DFT results

| formula | space group | system | theory | result | experiment |
|---|---|---|---|---|---|
| orthorhombic La2Ni3Ga5 | Ibam | - | r²SCAN | average volume per atom 18 Å³ per atom | - |
| monoclinic Na2Pt2As | C2/c | - | r²SCAN | E_f -0.6 eV atom⁻¹ | - |
| SrAu2In2 | Pnma | (013) surface | r²SCAN | surface energy σ 0.7 J/m2 | - |
| cubic ordered Mg0.75Zn0.25Te | P-43m | start: r²SCAN | GW (G0W0@r²SCAN) | calculated energy gap 3.5 eV | - |
| zuktamrurite (iron diphosphide) | - | - | r²SCAN | density 5.19 g/cm^3; E_hull (compound itself excluded from the hull) -37 meV atom⁻¹; cohesive energy of the solid 4.25 eV atom⁻¹ | density = 5.12 g/cm³ (X-ray) |
| triclinic Sr8HfZr7O24(0 2 -3) slab | P-1 | - | r²SCAN | surface energy σ 1.3 J/m2 | - |
| PdAl3 | P21/m | - | r²SCAN | density 4.98 g/cm^3; E_hull (compound itself excluded from the hull) 46 meV atom⁻¹; cohesive energy of the solid 4.18 eV atom⁻¹; DOS at E_F 0.28 per eV per atom | PdAl3 (phase not stated): density = 4.583 g/cm³ (X-ray) |
| hafnium tin carbide MAX phase(0001) slab | P63/mmc | - | RPA, on RPBE's structures | RPA adsorption energy of CO -2.34 eV | - |
| monoclinic La2GaN | C2/m | no spin | r²SCAN | density 6.55 g/cm^3; cohesive energy of the solid 4.90 eV atom⁻¹; DOS at E_F 0.597 per eV per atom | - |
| NbIr3 | Pm-3m | (111) surface | r²SCAN | workfunction 5.3 eV | - |
| monoclinic Zn15MoO16 | Cm | - | HSE06 | calculated energy gap 0.0 eV | - |
| CaYO2(O2) | Cm | - | HSE06 | calculated energy gap 2.0 eV | - |
| LaYBi | P4/nmm | - | r²SCAN | surface energy for the energetically favored orientation and termination 0.57 J/m2; work function of the most stable termination of the lowest-energy surface 2.37 eV | - |
| orthorhombic CeMgSn(1 1 1) slab | Pnma | - | PBEsol | surface energy σ 1.0 J/m2 | - |
| rhombohedral ZrGeO3 | R-3 | - | r²SCAN+U+rVV10 | shear modulus 25 GPa; modulus of elasticity in tension 63 GPa | - |
| triclinic Rb2Te3O7 | P-1 | - | r²SCAN | bulk modulus B_0 21 GPa | - |
| rhombohedral NaSbSe2 | R-3m | - | r²SCAN+rVV10 | shear modulus 26 GPa; modulus of elasticity in tension 65 GPa | - |
| cubic IrBe4Al | F-43m | - | r²SCAN | total magnetic moment per atom 0.0 μ_B/atom | - |
| Li5YS4 | Immm | (121) surface | r²SCAN | surface energy σ 0.5 J/m2 | - |
| Ca3Pt2Bi3 | Cmcm | - | r²SCAN | shear modulus 26 GPa; modulus of elasticity in tension 69 GPa | - |
| orthorhombic dibarium silicate | Pnma | - | a calculation of effective masses (r²SCAN on HSE06's structure, without spin-orbit coupling) | splitting between the top two valence bands at the VBM 0.12 eV | - |
| β-trilithium vanadate | - | - | r²SCAN+rVV10 | bulk modulus B_0 72 GPa | - |
| MgCd2Te2S | Imm2 | - | HSE06 | calculated energy gap 1.9 eV | - |
| cubic V3Ga2N | P4132 | - | r²SCAN | bulk modulus B_0 215 GPa | - |